Simulation summary

Formula; Space group; Method; Result
Ba2MgPd2Al; #72; r2SCAN+rVV10; "unscreened Drude plasma frequency ħω_p 3.15 eV; lowest principal unscreened plasma frequency 1.59 eV; lowest-energy plasmon 7.34 eV; quasi-static Q_LSPR (−ε_1/ε_2) at 633 nm 0.70; solar absorptivity of the opaque material 36 %; visible transmittance T_vis at a film thickness of 10 nm 37 %"
CoAu2Zn5; I4/mmm; r²SCAN; "Co 3d electron count per atom (filled states) 8.0; E_F-referenced center of mass of the occupied Co 3d partial DOS -2.52 eV; Au 5d electron count per atom (filled states) 9.8; E_F-referenced center of mass of the occupied Au 5d partial DOS -5.21 eV; Zn 3d electron count per atom (filled states) 10; E_F-referenced center of mass of the occupied Zn 3d partial DOS -7.92 eV"